Formula, Case, Functional, Remark, ⁶⁷Zn NQCC (C_Q) [MHz], Asymmetry η_Q of the quadrupole coupling tensor
low-density non-crystalline InGaZnO4 (mass density 5.24 g/cm³), "Zn atom (bonded to 4 O; 3.49 Å from the defect) at an O vacancy holding one H (charge +1; as H on metal; the missing O was bonded to 1 In, 1 Ga and 1 Zn; nearest metals In at 2.1 Å, Zn at 2.4 Å, Ga at 3.3 Å, In at 3.5 Å and Zn at 3.7 Å)", r2SCAN, such values missed their lab check; a learned potential made the glass; includes a lasting rearrangement of the glass, 23.8, 0.87